Task: estimate the PBEsol ΔSCF on r2SCAN+rVV10 geometries result for a surface O atom (bonded to 3 Hf, and to Al of the adsorbate; 1.4 Å below the adsorbate-free surface's top heavy atom) beside intact adsorbed AlHMe2 on monoclinic HfO₂(1̄11) hydroxylated to 2.3 bridged and 2.3 terminal OH groups/nm² (adsorbed at an areal density of 0.76/nm²) (remark: its lab check passed, but had no case like this; a bond of the surface opens).
Answer: core-level O 1s binding energy (from the vacuum level of the adsorbate-free surface, calibrated to one measured line) 535.28 eV and core-level O 1s binding-energy shift (relative to the substrate's own line) -0.07 eV

Task: estimate the PBEsol ΔSCF on r2SCAN+rVV10 geometries result for a surface O atom (bonded to 2 Zn, and to Ga of the adsorbate; 0.2 Å above the adsorbate-free surface's top heavy atom) beside the adsorbed product of the step O-H* + GaCl3 → O-GaCl2* + HCl on hydroxylated wurtzite ZnO(0001), with 5.6 bridging OH per nm² (coverage 0.92 per nm²) (remark: its lab check passed, but had no case like this; the slab has an unscreened polarization field; the slab's own field lowers the top's lines by roughly 0.2 eV against the substrate's; the product may have lower forms).
Answer: core-level O 1s binding energy (from the vacuum level of the adsorbate-free surface, calibrated to one measured line) 533.00 eV and core-level O 1s binding-energy shift (relative to the substrate's own line) -0.52 eV

Q: What does r2SCAN ΔSCF on r2SCAN+rVV10 geometries give for a surface O atom (bonded to Si, and to V of the adsorbate; 0.4 Å below the adsorbate-free surface's top heavy atom) beside the adsorbed product of the step O-VO(OiPr)2* + H2O → O-VO(OH)(OiPr)* + iPrOH (earlier: VO(OiPr)3 binds at O-H and loses OiPr as iPrOH) on α-cristobalite SiO₂(101) surface with 4.9 single silanol groups per nm² (adsorbed at an areal density of 0.61/nm²) (remark: its lab check passed, but had no case like this; the product may have lower forms)?
A: The core-level O 1s binding energy (from the vacuum level of the adsorbate-free surface, calibrated to one measured line) is 537.22 eV, the core-level O 1s binding-energy shift (relative to the substrate's own line) is -0.75 eV, the initial-state part of the O 1s shift (relative to the substrate's own line) is 0.09 eV and the final-state (screening) part of the O 1s shift (relative to the substrate's own line) is -0.84 eV.

Q: What does r2SCAN ΔSCF on r2SCAN+rVV10 geometries give for a surface O atom (bonded to 2 Al, and to Ga of the adsorbate; level with the adsorbate-free surface's top heavy atom; one of 2 alike) beside the adsorbed product of the step O-H* + O-GaMe2* → (O)2GaMe* + CH4 (earlier: GaMe3 binds at O-H and loses Me as CH4) on hydroxylated α-Al₂O₃(0001) (15.3 bridging OH/nm²) (adsorbed at an areal density of 0.73/nm²) (remark: its lab check passed, but had no case like this; the product may have lower forms)?
A: The core-level O 1s binding energy (from the vacuum level of the adsorbate-free surface, calibrated to one measured line) is 534.01 eV, the core-level O 1s binding-energy shift (relative to the substrate's own line) is -0.23 eV, the initial-state part of the O 1s shift (relative to the substrate's own line) is -0.41 eV and the final-state (screening) part of the O 1s shift (relative to the substrate's own line) is 0.18 eV.

Q: What does HSE06 ΔSCF on r2SCAN+rVV10 geometries give for a surface O atom (bonded to H and 2 Zr; donating an H bond to O; level with the adsorbate-free surface's top heavy atom) beside reacted tBuOH (split into C4H9O (on Zr) and H (on O)) on bare, unpassivated (1̄11) surface of the monoclinic polymorph of ZrO₂ (adsorbed at an areal density of 0.75/nm²) (remark: its lab check passed, but had no case like this; other products may be lower)?
A: The core-level O 1s binding energy (from the vacuum level of the adsorbate-free surface, calibrated to one measured line) is 536.37 eV and the core-level O 1s binding-energy shift (relative to the substrate's own line) is 1.20 eV.

Q: What does HSE06 ΔSCF on r2SCAN+rVV10 geometries give for a surface O atom (bonded to H and 2 Ti; level with the adsorbate-free surface's top heavy atom) beside the adsorbed product of the step MeOH → OMe* + H* (MeOH dissociates at a bond to H) on TiO₂(110) (rutile, clean surface) (adsorbed at an areal density of 0.87/nm²) (remark: the product may have lower forms)?
A: The core-level O 1s binding energy (from the vacuum level of the adsorbate-free surface, calibrated to one measured line) is 537.34 eV and the core-level O 1s binding-energy shift (relative to the substrate's own line) is 1.20 eV.